Simulation summary

Calculations on interstitial Zr in monoclinic ZrO2 (space group P21/c) (net spin 1 μB at charge +1 and 0 μB at charge 0) with DFT-r2SCAN (remark: such values missed their lab check) yield a lattice relaxation energy in charge state +1, starting from the relaxed structure of charge state 0 of 0.57 eV, an electron–phonon coupling strength (Huang–Rhys factor) in charge state +1, from the geometry of charge state 0 of 13, an effective phonon frequency ħΩ for charge state +1 in the +1/0 configuration coordinate diagram of 30 meV, a lattice relaxation energy in charge state 0, starting from the relaxed structure of charge state +1 of 0.52 eV, an electron–phonon coupling strength (Huang–Rhys factor) in charge state 0, from the geometry of charge state +1 of 12 and an effective phonon frequency ħΩ for charge state 0 in the +1/0 configuration coordinate diagram of 28 meV. Calculations on the O recoil in InGaZnO₄ (IGZO) (layered, Ga/Zn-ordered structure, axes b < a < c, bonded to 3 In and 1 Zn, 182-atom cell at 0 K, kicked along [-0.74 1 -0.52], 51° from pointing at a bonded neighbour, on a line that passes 0.7 Å from the Ga atom 3.8 Å ahead, one trajectory after a recoil of 17.2 eV) with RPBE on r2SCAN geometries (remark: not checked against measurements; may be off, as a trajectory didn't conserve energy well; may depend on the k-points and the cell's size) yield a highest potential energy of any trajectory frame, referenced to the ideal crystal of 11.77 eV. With DFT-r2SCAN, we obtain for an O atom (bonded to 2 In and 3 Zn; to 1 In and 3 Zn without the defect; 3.26 Å from the defect) at interstitial H (charge -1; as H on metal; nearest metals Zn at 1.7 Å, In at 1.9 Å, Zn at 2.6 Å, In at 3.2 Å and In at 3.3 Å) in amorphous In-Ga-Zn oxide (In:Ga:Zn = 5:1:3) (remark: such values missed their lab check; a learned potential made the glass; usually not the lowest form at this charge; includes a lasting rearrangement of the glass) a ¹⁷O C_Q of 1.98 MHz and a quadrupolar asymmetry parameter ηQ of 0.61. Calculations on the reaction SiH2Cl* → SiH2* + Cl* (further dissociation; following SiH2Cl2 → SiH2Cl* + Cl*; the grafted Si is bonded to one Pt of the surface) on bare Pt(111) (1.07 nm² cell) with transition-state theory on RPBE//r2SCAN+rVV10 (remark: not checked against measurements; its electronic state is in doubt) yield a log10 k (k in s⁻¹) at 100 °C of 5.4, a log10 k (k in s⁻¹) at 200 °C of 6.9, a log10 k (k in s⁻¹) at 300 °C of 7.8 and a log10 k (k in s⁻¹) at 400 °C of 8.5. With r2SCAN + Landauer transport, we obtain for the Cu impurity in a Σ5(001) twist boundary of FCC Ir (substitutional (Ir replaced), solute loading 1.35 atoms per nm²) (remark: this method missed its lab check on pure metals' clean boundaries; may not be converged) a solute contribution to the specific grain boundary resistance of 0.062 fΩ m², a resistance-area product of 0.666 fΩ m², a R̄ of 57.4 % and a specific Landauer conductance (per unit area) of 0.8626 ×10¹⁵ S/m². With DD-PBE0 on HSE06 geometries, we obtain for a La-on-Hf substitution adjacent to a La-on-Hf substitution in HfSiO₄ (hafnium silicate) (space group I4₁/amd, #141) (q = 0, S = 1, approximate C1 symmetry) (remark: the defect's images may have set the spin's place) a total spin population on the Hf atoms of -0.03 electrons, a total spin population on the La atoms of 0.03 electrons, a total spin population on the O atoms of 2.04 electrons and a total spin population on the Si atoms of -0.04 electrons. With DFT-HSE06, we obtain for Ca on Al's site next to Li on Al's site in wurtzite AlN (space group P63mc) (in its lowest form at each charge) (remark: the pair may not be bound; not checked against measurements) a relaxation volume (charge state -3, electron reservoir at the VBM) of 16.2 Å^3, a charge-state -3 relaxation volume, Fermi level pinned to the conduction band edge of -4.7 Å^3, a biaxial strain coefficient of the formation energy ((001) plane, tensile strain positive) in charge state -3, Fermi energy at the valence-band maximum of -742 meV/%, a minimum ∂E_form/∂ε over orientations, uniaxial tension along [100] with lateral relaxation, charge state -3, Fermi level at Ev of -265 meV/% and a formation energy change per unit tensile strain under [100] uniaxial stress, highest value over orientations, q = -3, EF at the valence band maximum of -262 meV/%. Calculations on a Mg-on-B substitution adjacent to a N monovacancy in cubic boron nitride (charge +1, spin 1/2, about C3v symmetry, nucleus: B with 4 N at 1.55 to 1.57 Å, 2.56 Å from the atom with the most spin, mean of 3 alike) with PBEsol on HSE06 geometries (remark: the sign means little, as η is near 1) yield an e²qQ/h for ¹¹B of -0.38 MHz. With HISS, we obtain for a P-on-Si substitution adjacent to a Si monovacancy in zincblende Si₀.₅Ge₀.₅ (ordered-alloy cell, N↑ − N↓ equivalent to 1 μB with defect charge 0 and 2 μB with defect charge -1) (remark: the spin is unsure; the same atoms are lower as another defect; from an extrapolated curve; such barriers missed their lab check, and real ones can be far lower) a ΔEb for hole capture, q = -1 (classical, from potential energy curves along the configuration coordinate) of 0.63 eV. With DFT-HSE06, we obtain for Zrᵢ migration in θ-alumina (space group C2/m, #12) (path: the lowest for long-range travel along one line, charge +2) (remark: a rival form or path lies close; not checked against measurements) a lowest principal value of the elastic dipole difference, saddle point minus orientation-averaged ground state (positive = expansive) of -11.5 eV, an intermediate principal component of the activation elastic dipole, saddle point minus orientation-averaged ground state (positive if it expands the crystal) of -6.0 eV and a largest principal value of the saddle-point elastic dipole tensor relative to the orientationally averaged ground-state dipole tensor (positive for lattice expansion) of 10.9 eV. Calculations on the CH₃CH(CH₃)OH* → CH₃C(CH₃)OH* + H* step on an Ru(0001) slab with 1.9 chd per nm² already adsorbed (1.59 nm² cell, chd: 1,3-cyclohexadiene) with optB88-vdW//rev-vdW-DF2 (remark: the same calculation in rev-vdW-DF2 missed its lab check on clean surfaces' barriers; the clean surface's cell may differ in width) yield a TS energy shift, covered minus clean surface, gas-referenced of 0.11 eV. Calculations on gaseous HfCl3(hmds)⁻ (doublet, anion of: (bis(trimethylsilyl)amido)trichlorohafnium) with ωB97X-D3(BJ) yield a vibrational zero-point energy of 6.326 eV. With transition-state theory on ωB97M-V, we obtain for the gas-phase reaction MoOBr4 + NH3 → MoOBr3(NH2) + HBr (remark: not checked against measurements; the program warned about an electronic state; the barrier from the reactants' complex may be much higher) a log10 k_eff (s⁻¹) per molecule at 100 Pa co-reactant pressure and 300 °C of -2.7 and a log10 k_eff (s⁻¹) per molecule at 100 Pa co-reactant pressure and 400 °C of -2.0. With transition-state theory with Eckart tunneling on PBE0-D3(BJ)//ωB97X-D3(BJ), we obtain for the gas-phase reaction Sn(CH₃O)Cl₃ + CH₃OH → Sn(CH₃O)₂Cl₂ + HCl (remark: the same calculation in ωB97M-V missed its lab check on rates) a decadic logarithm of the reaction rate constant in cm³ per molecule per second at 100 °C in the high-pressure limit of -20.4, a decadic logarithm of the reaction rate constant in cm³ per molecule per second at 200 °C in the high-pressure limit of -19.2, a decadic logarithm of the reaction rate constant in cm³ per molecule per second at 300 °C in the high-pressure limit of -18.4 and a decadic logarithm of the reaction rate constant in cm³ per molecule per second at 400 °C in the high-pressure limit of -17.8. With r2SCAN+rVV10, we obtain for the etch step *Ga + *NH + HF(g) + HF(g) → *Ga-F + *NH-H + HF(g) (HF splitting its H-F bond over Ga and NH, with a second HF as the proton's relay) on GaN(10-10) facet whose top Ga atoms each carry one OH and whose top N atoms each carry one H (0.99 nm² surface cell) a highest occupied orbital energy of the initial slab on the absolute vacuum scale of -6.52 eV, a vacuum-aligned LUMO level of the starting slab of -3.64 eV, a vacuum-referenced energy of the slab's highest occupied state after reaction and desorption of any volatile product of -6.77 eV and a lowest unoccupied eigenvalue of the reacted slab, referenced to the vacuum level, with no gas-phase products present of -3.88 eV. With DFT-HSE06, we obtain for O-vacancy hopping along the (101) twin boundary in monoclinic HfO₂ (Q = 0) (remark: the same calculation in r2SCAN missed its lab check; not relaxed in its magnetic state; a lower path may exist) a migration activation energy Ea,m parallel to [010] of 3.03 eV, a lowest activation energy for migration along the boundary minus that in the bulk of 0.94 eV and a migration barrier in the easiest direction minus the bulk's, plus the segregation energy of 0.11 eV.